Simulation summary

| Compound | Space group | Case | Functional | Remark | E_surf [J/m^2] | expt. |
|---|---|---|---|---|---|---|
| Al₂TeSe₂ | I4₁md | (110) surface | r2SCAN | may be polar | 0.61 | - |
| LiGaGe-type LiBeSb | P6₃mc | (112̄0) surface | r²SCAN+rVV10 | - | 0.84 | - |
| In₂TeO₆ | P4₂/mnm | (110) surface | r2SCAN | - | 1.26 | - |
| A15 Nb | - | (211) surface | r²SCAN+rVV10 | - | 2.51 | Nb (Im-3m): mean surface energy 2.1 J/m² (high temperature, printed temperature unit doubtful) |
| Ba4Ge2Te5Se3 | P1 | (100) surface | r²SCAN+rVV10 | - | 0.39 | - |
| AgSbTe2 | R-3m | (11-23) surface | r²SCAN+rVV10 | perhaps lowered by a distortion | 0.45 | - |
| ordered Ba₀.₅Sr₀.₅Hf₀.₀₆₂₅Ti₀.₉₃₇₅O₃ | I4mm | (110) surface | r2SCAN | - | 1.17 | - |
| TcFe₈ | Fmmm | (119) surface | r2SCAN | - | 2.49 | - |
| Co₁₄Al | P4₂/mnm | (110) surface | r2SCAN | - | 2.25 | - |
| NaIrSe₂ | R3̄m | (0001) surface | r²SCAN+rVV10 | may be polar | 1.07 | - |
| PtIn₇Se₂₀ | P1 | (010) surface | r²SCAN+rVV10 | - | 0.17 | - |
| Ti₄VSi₃ | I4/mcm | (001) surface | r2SCAN | - | 2.24 | - |
| Ti₄GaN₂ | P6₃/mmc | (101̄0) surface | r2SCAN | - | 1.99 | - |
| ZrGe4O10 | P-1 | (-112) surface | r2SCAN | - | 1.06 | - |
| Sc6As2S | P-62m | (11-21) surface | r2SCAN | - | 1.12 | - |
| orthorhombic K₂SO₄ | - | (001) surface | r2SCAN | - | 0.29 | - |
| Eu₃CdO | Pm3̄m | (211) surface | r2SCAN | - | 0.72 | - |
| ThW₂Si₂C | P4/mmm | (103) surface | r²SCAN+rVV10 | - | 2.31 | - |
| pyrochlore Y₂Ir₂O₇ | - | (331) surface | r²SCAN+rVV10 | - | 1.96 | - |
| AgCuZnSiTe₄ | I4̄ | (102) surface | r²SCAN+rVV10 | - | 0.45 | - |
| Ti3ZnN | Cmcm | (010) surface | r2SCAN | - | 1.94 | - |
| La₄Ir₆O₁₉ | I23 | (100) surface | r2SCAN | - | 1.51 | - |
| Ta₅Al₃C | P6₃/mcm | (213̄0) surface | r2SCAN | - | 2.50 | - |
| Pd₈Sn₂As | P4/mmm | (113) surface | r2SCAN | - | 1.18 | - |